PBE+D3(BJ) gives a 2D slab of monoclinic MoSe₄W in Cm (thickness of 2 layers) (remark: doubtful) an electron affinity of 3.88 eV.

WC gives the (112̄0) facet of rhombohedral C₂NbTa in R3̄m (film thickness 6.3 Å) a work function of 3.89 eV.

PBE0 predicts that the (101̄0) facet of trigonal CdMg₂O₃ in P3̄m1 (film thickness 10.8 Å) has an ionization energy of 4.52 eV.

Experimentally, BaTe (Fm-3m) has a formation enthalpy of -1.4 eV/atom (298 K). DFT-PBE predicts that rock-salt BaTe (remark: doubtful: it includes the strain energy of another functional's geometry) has a formation energy of -1.80 eV/atom.

AM05 predicts that the (010) surface of In2GaAlN4 in Cm (8.4 Å film) has an ionization energy of 5.20 eV.

When KCl (Fm-3m) is measured, the electron affinity is 0.4 eV. DFT-PBEsol predicts that the (001) surface of rock-salt KCl in Fm-3m (9.4 Å film) has an electron affinity of 1.22 eV.

DFT-PBEsol gives rhombohedral S₄Se₃Sn₃TeTi in R3m (remark: doubtful) a lattice constant c of 17.60 Å.

DFT-HSE06 predicts that the (100) facet of tetragonal Al₄As₅Ga in I4̄ (film thickness 18.0 Å) has a calculated band gap of 1.22 eV.

DFT-PBE predicts that an antimony substitutional on silicon (next to 4 Si, 1 Ta and 3 Ti) in orthorhombic Si₈TaTi₃ in Amm2 (with 12.5% antimony) has a density of states within about 0.4 eV of the Fermi level of 0.488 states/eV per atom.

PET-OMAD-S (machine-learned potential) gives V substituting for Zr in HfZrMo4 in F-43m (1 in 4) a substitution energy of 1.51 eV.

DFT-PBE gives In substituting for Sn in Cu2ZnSnS4 in I-4 (1 in 4) a lattice constant a of 5.455 Å, a lattice constant c of 10.99 Å, a mean distance from the doped site to its 4 nearest neighbours of 2.495 Å and a change in volume per atom of -0.083 %.

HSEsol predicts that the (112̄0) facet of trigonal AlAsIn₂Sb₂ in P3m1 (film thickness 8.9 Å) has an ionization energy of 5.29 eV.